r2SCAN+rVV10 gives a-SiO2-CaO-B2O3 (molar ratio 55.9:32.4:11.7) (remark: a learned potential made the glass) a harmonic cV at 100 K of 0.298 kJ/(kg K), a harmonic cV at 150 K of 0.450 kJ/(kg K), a harmonic cV at 200 K of 0.572 kJ/(kg K), a harmonic cV at 250 K of 0.672 kJ/(kg K), a harmonic cV at 300 K of 0.754 kJ/(kg K) and a harmonic cV at 400 K of 0.879 kJ/(kg K). r2SCAN+rVV10 gives amorphous La2O3-doped Al2O3 (18 mol% La2O3) (remark: a learned potential made the glass) an electronic dielectric constant of 3.14 and a relative permittivity εr (static) of 12.8. r2SCAN with HSE06's shift predicts that a-Si0.53Al0.47O1.24N0.35 (remark: a learned potential made the glass) has a theoretical Tauc optical gap of 5.423 eV and a refractive index at a wavelength of 633 nm of 1.691. r2SCAN+rVV10 predicts that amorphous Mg35Si30B27Al8 oxynitride with 20% N (remark: a learned potential made the glass) has an electronic dielectric constant of 2.70 and a relative permittivity εr (static) of 6.77. r2SCAN with HSE06's shift gives amorphous Hf69La26Zr5 oxynitride with 7% N (remark: a learned potential made the glass) a theoretical Tauc optical gap of 4.549 eV and a refractive index at a wavelength of 633 nm of 2.104. r2SCAN+rVV10 gives a-Hf0.5La0.39Si0.11O0.77N0.69 (remark: a learned potential made the glass; this method failed its lab check; its conductivities tend to be low) a κAF(300 K) of 0.681 W m-1 K-1 and a heat diffusivity at 300 K of 0.317 mm²/s. r2SCAN+D3 predicts that a-S58.8Se25.2Ga11Si5 (remark: a learned potential made the glass) has a formation energy of -0.181 eV per atom. r2SCAN+rVV10 gives amorphous Si83Mg17 oxynitride with 67% N (remark: a learned potential made the glass) a Cahill-Watson-Pohl minimum thermal conductivity at T = 300 K of 1.5 W m-1 K-1, a Cahill-Pohl minimum thermal conductivity at high temperature of 2.0 W m-1 K-1, a longitudinal wave velocity of 8.69 km s⁻¹ and a vT of 4.99 km s⁻¹.